First-principles data

1. ionizing electron–Rh(SiH3)(CO)4 collision producing Rh(SiH3)(CO)3 + CO⁺ + 2e in the gas phase: r²SCAN-D4//ωB97X-D3(BJ) (remark: not checked against measurements) thermochemical threshold energy at 0 K 14.86 eV
2. amorphous indium gallium zinc oxide with an atomic ratio of In:Ga:Zn = 2:1:2, In atom (bonded to 5 O at 2.09 to 2.31 Å), pristine, quenched model 4: r2SCAN meta-GGA (remark: such values missed their lab check, which had only other elements; a learned potential made the glass) quadrupole coupling C_Q of ¹¹⁵In 168 MHz, field-gradient asymmetry η 0.46
3. bare Si(100), with buckled dimers (p(2×2)), reaction HfCp(NMe2)3 → Hf(C5H5)(NMe2)2* + NMe2* (dissociative adsorption), 1.18 nm² cell: HSE06-D3(BJ)//r²SCAN+rVV10 (remark: not checked against measurements) reaction energy (from the separated reactants to the product) -3.10 eV, reaction energy (from the separated reactants to the product, at the best site found) -4.22 eV
4. amorphous indium gallium zinc oxide with an atomic ratio of In:Ga:Zn = 2:2:1, O atom (bonded to 1 In and 2 Ga; 2.04 Å from the defect) at interstitial H (charge -1; as a hydroxyl; nearest metals Ga at 2.5 Å, In at 2.7 Å, Ga at 3.2 Å, In at 3.2 Å and Ga at 3.5 Å): r2SCAN meta-GGA (remark: such values missed their lab check; a learned potential made the glass; it may ionize in a larger cell; metals trap two of the electrons, and in HSE06 such forms are almost never as stable as charge +1; includes a lasting rearrangement of the glass) quadrupole coupling C_Q of ¹⁷O 3.51 MHz, field-gradient asymmetry η 0.49
5. ZnInGaO4 [R3m], Mg on Ga's site, ordered model, charge -1, no free-carrier scattering, 1e20 defects/cm³, 300 K, relaxation-time approximation: HSE06 (partly with r²SCAN force constants) + T-matrix and Boltzmann transport (remark: the same calculation in r2SCAN missed its lab check on dopants that give free carriers; the defect's scattering is probably a little low; the real, disordered material conducts heat much less well) phonon frequency (below which 50% of the heat is carried) 1.8 THz, phonon mean free path (below which 50% of the heat is carried) 170 nm
6. AlH3Cl adsorbed on the Al/Rh-terminated RhAl(110) surface: RPBE//rev-vdW-DF2 (remark: the same calculation in rev-vdW-DF2 missed its lab check) formation energy (against Al(s), HCl(g) and H2(g)) -2.58 eV
7. cobalt disilicide [Fm-3m], shear displacement of 1/2[1-10] across the (111) slip plane, cut at d = 1.49 Å, in-plane biaxial strain ε_∥ = −2% (tension positive): LDA on r²SCAN geometries (remark: not checked against measurements) unstable stacking fault energy (also relaxed sideways) 1757 mJ/m²
8. hydrogen-free a-SiOC containing 9 at.% carbon (Si42C10O64 cell), one Cl2 molecule, at rest in the lowest-energy site of one cell, centered 3.26 Å from the nearest atom of the pristine glass, shortest contact Cl–O 3.04 Å: r²SCAN+rVV10 (remark: the glass is a bond-switching model; for the intact gas, which may also react with the glass) harmonic wavenumber of the guest with the glass held still (highest mode) 540 cm-1, harmonic wavenumber of the guest with the glass held still (2nd highest mode) 90 cm-1, harmonic wavenumber of the guest with the glass held still (3rd highest mode) 70 cm-1, harmonic wavenumber of the guest with the glass held still (4th highest mode) 60 cm-1, harmonic wavenumber of the guest with the glass held still (5th highest mode) 50 cm-1, harmonic wavenumber of the guest with the glass held still (6th highest mode) 30 cm-1
9. reactant complex of the gas-phase reaction Si(CH3)3(N(CH3)2) + Si(OH)(OSiH3)3 → Si(CH3)3(OSi(OSiH3)3) + HN(CH3)2, singlet; second reactant: a molecular model of a lone silanol; surface modeled: silica: ωB97X-D3(BJ) Si-N distance (bond that the reaction breaks) 1.77 Å, Si-N Mayer bond order (bond that the reaction breaks) 0.91, H-O distance (bond that the reaction breaks) 1.00 Å, H-O Mayer bond order (bond that the reaction breaks) 0.86, Si-O distance (bond that the reaction forms) 3.68 Å, Si-O Mayer bond order (bond that the reaction forms) 0.00
10. hydroxylated α-cristobalite SiO2(101) (single silanols, 4.9 OH/nm²), C atom (in C7H12NZr; bonded to 3 H and N; one of 2 alike) of the adsorbed product of the step O-Zr(C5H5)(NMe2)2* → O-ZrH(C5H5)(NMe2)* + MeN=CH2 (earlier: ZrCp(NMe2)3 binds at O-H and loses NMe2 as HNMe2), 0.61 nm⁻² coverage: r²SCAN on r²SCAN+rVV10 geometries (remark: the product may have lower forms) Bader charge of C (ground state) 0.36 e, Bader charge of C (with the core hole, counting its charge) -0.79 e, adsorbate's gain of Bader electrons with the core hole (which overstates the charge transfer) 0.09, range of the initial-state C 1s shifts over the like atoms (highest less lowest) 0.24 eV
11. transition state of the gas-phase protolysis Ir(EtCp)(chd) + HCl → Ir(chd)Cl + EtCpH, singlet path; EtCpH: 1-ethylcyclopentadiene, chd: 1,3-cyclohexadiene: ωB97X-D3(BJ) Ir-C distance (breaking bond) 2.21 Å, Ir-C Mayer bond order (breaking bond) 1.81, H-Cl distance (breaking bond) 2.05 Å, H-Cl Mayer bond order (breaking bond) 0.21, Ir-Cl distance (forming bond) 3.43 Å, Ir-Cl Mayer bond order (forming bond) 0.18
12. (001)-oriented polar orthorhombic ZrO2 (space group Pca2_1) between short-circuited (110)-oriented molybdenum electrodes, 6 cation monolayers, bcc molybdenum epitaxially strained to the film, atomically sharp interfaces, single domain, P measured from cubic fluorite: r²SCAN+rVV10 (remark: this method missed its lab check; the film is so thin that its interfaces distort its middle; includes any change in the interface's bonding) change in the electron barrier on polarization switching (pointing away from the electrode minus toward it) 0.11 eV, change in the electron barrier on polarization switching (pointing away from the electrode minus toward it, scaled to a thick film) 0.11 eV, effective screening length 0.009 Å
13. pristine m-HfO2(-111) surface, band of the umbrella of CH3 bonded to Si (3 modes per cell) at the reacting site after the step SiMe3(NMe2) → SiMe3* + NMe2*, in-plane cell area of 1.3 nm²: rev-vdW-DF2 (remark: not checked against measurements; the product may have lower forms) infrared intensity (per cell, field normal to the surface) 13 km/mol
14. decomposition of chemisorbed or physisorbed CH3N(C)CH2CH2N(CH)CH3 to surface-bound CH3N(C)CH2CH2N(C)CH3 and H on Al/Co-terminated CoAl(110): r²SCAN+rVV10//rev-vdW-DF2 (remark: not checked against measurements; the slab's lower magnetic state isn't used) reaction energy (each species adsorbed separately) -1.06 eV
15. α-aluminum oxide, O self-interstitial adjacent to H in an interstitial position (O_{i}–H_{i}), charge 0, spin 1/2, about C1 symmetry, nucleus: O with 4 Al at 1.84 to 2.00 Å, 2.18 Å from the atom with the most spin: HSE06 hybrid DFT (remark: this charge is never the stable one) isotropic ¹⁷O hyperfine coupling a -27.6 MHz, axial ¹⁷O hyperfine coupling b (A∥ = a + 2b) -8.22 MHz, quadrupole coupling eQVzz/h of ¹⁷O 1.97 MHz, field-gradient asymmetry η 0.71, net spin on the atom (in its Voronoi cell) 0.044 electrons, net s spin on the atom (in its PAW sphere) 0.003 electrons
16. bare, unpassivated (100) TiN, C atom (bonded to H and 2 C; one of 5 alike) of intact adsorbed PhSH, 0.86 nm⁻² coverage: r²SCAN on r²SCAN+rVV10 geometries Bader charge of C (ground state) -0.16 e, Bader charge of C (with the core hole, counting its charge) -1.31 e, adsorbate's gain of Bader electrons with the core hole (which overstates the charge transfer) 1.03, range of the initial-state C 1s shifts over the like atoms (highest less lowest) 0.23 eV